{"formula": "amorphous SiO₂ with a methylated surface, used as a model of SiOCH, having 2.8 Si-CH₃ and 1.4 OH per square nanometer", "case": "AlCl3 adsorbed, 1.45 nm² of surface per supercell", "xc": "transition-state theory on rev-vdW-DF2//r²SCAN+rVV10", "remark": "not checked against measurements; one patch of a glass that a learned potential made; the slab may have a lower form", "Arrhenius activation energy of molecular desorption (250 °C) [eV]": 1.12, "log10 of the rate constant of molecular desorption in s⁻¹ (150 °C)": 3.6, "log10 of the rate constant of molecular desorption in s⁻¹ (250 °C)": 6.2, "log10 of the rate constant of molecular desorption in s⁻¹ (350 °C)": 7.9, "log10 of the rate constant of molecular desorption in s⁻¹ (450 °C)": 9.1}
{"formula": "bare Cu(111) slab", "case": "(cyclopentadienyl)tris(dimethylamido)hafnium adsorbed on a full inhibitor layer of 2,2,6,6-tetramethyl-3,5-heptanedione (enol) (bound by Hthd → C11H19O2* + ½ H2; 1.3 per nm²), 1.48 nm² of surface per supercell", "xc": "transition-state theory on optB88-vdW//r²SCAN+rVV10", "remark": "not checked against measurements; the inhibitors move aside, over an unknown barrier; with estimated vibrations", "Arrhenius activation energy of molecular desorption (250 °C) [eV]": 1.12, "log10 of the rate constant of molecular desorption in s⁻¹ (150 °C)": 5.7, "log10 of the rate constant of molecular desorption in s⁻¹ (250 °C)": 8.3, "log10 of the rate constant of molecular desorption in s⁻¹ (350 °C)": 10.0}
{"formula": "amorphous Si3N4 with 4.3 NH2 and 4.3 NH per nm²", "case": "MoO2Cl2 adsorbed on a full inhibitor layer of dichlorodimethylsilane (bound by SiMe2Cl2 + H* → SiC2H6Cl* + HCl; 2.6 per nm²), less one molecule per cell,, 1.16 nm² cell", "xc": "transition-state theory on HSE06-D3(BJ)//r²SCAN+rVV10", "remark": "not checked against measurements; one patch of a glass that a learned potential made; the slab has a lower form; with estimated vibrations", "Arrhenius activation energy of molecular desorption (400 °C) [eV]": 1.33, "log10 of the rate constant of molecular desorption in s⁻¹ (250 °C)": 4.4, "log10 of the rate constant of molecular desorption in s⁻¹ (400 °C)": 7.3, "log10 of the rate constant of molecular desorption in s⁻¹ (550 °C)": 9.1}
{"formula": "bare Ru(0001) slab", "case": "MoOF4 adsorbed, 1.01 nm² of surface per supercell", "xc": "transition-state theory on optB88-vdW//r²SCAN+rVV10", "remark": "not checked against measurements; the adsorbed molecule has a nearly broken bond", "Arrhenius activation energy of molecular desorption (250 °C) [eV]": 1.81, "log10 of the rate constant of molecular desorption in s⁻¹ (150 °C)": -4.0, "log10 of the rate constant of molecular desorption in s⁻¹ (250 °C)": 0.2, "log10 of the rate constant of molecular desorption in s⁻¹ (350 °C)": 3.0, "log10 of the rate constant of molecular desorption in s⁻¹ (450 °C)": 5.0}
{"formula": "bare Mo(110) slab", "case": "Mo(CO)6 adsorbed on a full inhibitor layer of benzenethiol (bound by PhSH → C6H5* + S* + ½ H2; 2.0 per nm²), less one molecule per cell,, 1.54 nm² of surface per supercell", "xc": "transition-state theory on optB88-vdW//r²SCAN+rVV10", "remark": "not checked against measurements; the adsorbed molecule has taken so much charge that it has all but reacted; with estimated vibrations", "Arrhenius activation energy of molecular desorption (250 °C) [eV]": 4.38, "log10 of the rate constant of molecular desorption in s⁻¹ (150 °C)": -31.6, "log10 of the rate constant of molecular desorption in s⁻¹ (250 °C)": -21.6, "log10 of the rate constant of molecular desorption in s⁻¹ (350 °C)": -14.9}
{"formula": "amorphous Al2O3 with 7.2 OH per nm²", "case": "bis(tert-butylimido)bis(dimethylamido)molybdenum adsorbed on a full inhibitor layer of ethanol (bound by EtOH + OH* → C2H5O* + H2O; 5.4 per nm²), less one molecule per cell,, 1.11 nm² cell", "xc": "transition-state theory on HSE06-D3(BJ)//r²SCAN+rVV10", "remark": "not checked against measurements; crowded by its periodic images; one patch of a glass that a learned potential made; the slab has a lower form; with estimated vibrations", "Arrhenius activation energy of molecular desorption (250 °C) [eV]": 0.99, "log10 of the rate constant of molecular desorption in s⁻¹ (150 °C)": 7.9, "log10 of the rate constant of molecular desorption in s⁻¹ (250 °C)": 10.1, "log10 of the rate constant of molecular desorption in s⁻¹ (350 °C)": 11.7}
{"formula": "amorphous HfO₂ surface bearing 6.7 OH groups per nm²", "case": "HfCl4 adsorbed on a full inhibitor layer of methanesulfonic acid (bound by MeSO3H + OH* → CH3SO3* + H2O; 4.2 per nm²), less one molecule per cell,, 1.19 nm² of surface per supercell", "xc": "transition-state theory on optB88-vdW//r²SCAN+rVV10", "remark": "not checked against measurements; one patch of a glass that a learned potential made; the reference layer relaxed to a lower form; with estimated vibrations", "Arrhenius activation energy of molecular desorption (250 °C) [eV]": 1.18, "log10 of the rate constant of molecular desorption in s⁻¹ (150 °C)": 3.5, "log10 of the rate constant of molecular desorption in s⁻¹ (250 °C)": 6.2, "log10 of the rate constant of molecular desorption in s⁻¹ (350 °C)": 8.0}
{"formula": "bare W(110) slab", "case": "trimethylaluminium adsorbed on a full inhibitor layer of (dimethylamino)trimethylsilane (bound by SiMe3(NMe2) → SiC5H14N* + ½ H2; 2.0 per nm²), less one molecule per cell,, 1.48 nm² of surface per supercell", "xc": "transition-state theory on optB88-vdW//r²SCAN+rVV10", "remark": "not checked against measurements; with estimated vibrations", "Arrhenius activation energy of molecular desorption (250 °C) [eV]": 1.83, "log10 of the rate constant of molecular desorption in s⁻¹ (150 °C)": -2.5, "log10 of the rate constant of molecular desorption in s⁻¹ (250 °C)": 1.7, "log10 of the rate constant of molecular desorption in s⁻¹ (350 °C)": 4.5}
{"formula": "clean (100)-oriented TiN surface", "case": "Mo(C6H6)2 adsorbed on a full inhibitor layer of bis(dimethylamino)dimethylsilane (bound by SiMe2(NMe2)2 → SiC4H12N* + C2H6N*; 1.1 per nm²), 1.78 nm² of surface per supercell", "xc": "transition-state theory on rev-vdW-DF2//r²SCAN+rVV10", "remark": "not checked against measurements; a structure isn't fully relaxed; its electronic state is in doubt; with estimated vibrations", "Arrhenius activation energy of molecular desorption (250 °C) [eV]": 0.48, "log10 of the rate constant of molecular desorption in s⁻¹ (150 °C)": 10.6, "log10 of the rate constant of molecular desorption in s⁻¹ (250 °C)": 11.8, "log10 of the rate constant of molecular desorption in s⁻¹ (350 °C)": 12.5}
{"formula": "amorphous TiO2 with 4.1 OH per nm²", "case": "ethanol adsorbed, 1.46 nm² cell", "xc": "transition-state theory on optB88-vdW//r²SCAN+rVV10", "remark": "not checked against measurements; one patch of a glass that a learned potential made", "Arrhenius activation energy of molecular desorption (250 °C) [eV]": 1.05, "log10 of the rate constant of molecular desorption in s⁻¹ (150 °C)": 5.1, "log10 of the rate constant of molecular desorption in s⁻¹ (250 °C)": 7.5, "log10 of the rate constant of molecular desorption in s⁻¹ (350 °C)": 9.2, "log10 of the rate constant of molecular desorption in s⁻¹ (450 °C)": 10.3}
{"formula": "hydroxylated monoclinic ZrO₂ (1̄11) surface with a bridging OH density of 4.5 nm⁻²", "case": "HfCl4 adsorbed on a full inhibitor layer of acetylacetone (enol) (bound by Hacac + OH* → C5H7O2* + H2O; 3.0 per nm²), less one molecule per cell,, 1.33 nm² of surface per supercell", "xc": "transition-state theory on rev-vdW-DF2//r²SCAN+rVV10", "remark": "not checked against measurements; the reference layer relaxed to a lower form; with estimated vibrations", "Arrhenius activation energy of molecular desorption (250 °C) [eV]": 1.54, "log10 of the rate constant of molecular desorption in s⁻¹ (150 °C)": -1.1, "log10 of the rate constant of molecular desorption in s⁻¹ (250 °C)": 2.5, "log10 of the rate constant of molecular desorption in s⁻¹ (350 °C)": 4.8}
{"formula": "bare C54-TiSi₂(001) slab", "case": "aniline adsorbed, 1.57 nm² of surface per supercell", "xc": "transition-state theory on rev-vdW-DF2//r²SCAN+rVV10", "remark": "not checked against measurements; includes a rearrangement of the surface; the slab has a lower form", "Arrhenius activation energy of molecular desorption (250 °C) [eV]": 1.42, "log10 of the rate constant of molecular desorption in s⁻¹ (150 °C)": 0.9, "log10 of the rate constant of molecular desorption in s⁻¹ (250 °C)": 4.1, "log10 of the rate constant of molecular desorption in s⁻¹ (350 °C)": 6.3, "log10 of the rate constant of molecular desorption in s⁻¹ (450 °C)": 7.9}